Calculations on Li₁₄Cd₄O₉ in C2/m with a calculation of effective masses (r2SCAN on HSE06's structure, without spin-orbit coupling) yield a mean mass of the heavier carrier in r2SCAN of 0.73 mₑ.